Computed values

orthorhombic AlFeSc (Imma, No. 74)
functional: GGA-PBEsol
mass per unit volume: 4.62 g/cm^3
energy relative to competing phases: 12 meV per atom
N(EF): 0.86 per eV per atom

CoPtGa2O6 (Pnnm)
functional: HSE06 hybrid DFT
remark: the magnetic order is undecided
highest magnetic moment on any atom: 2.64 μB
saturation magnetization: 0.00 T
energy of the lowest non-ferromagnetic order relative to the ferromagnetic state: 0.0 meV per magnetic atom

triclinic Mg3Co9Si16O39CNF9 (P1, No. 1)
functional: r2SCAN+U+rVV10
remark: the magnetic order is undecided
highest magnetic moment on any atom: 2.63 μB
saturation magnetization: 0.27 T
energy of the lowest non-ferromagnetic order relative to the ferromagnetic state: -4 meV per magnetic atom

orthorhombic ZrO7N2 (Pbcn, No. 60)
functional: r2SCAN+rVV10
net magnetic moment μ: 0.0 μB/atom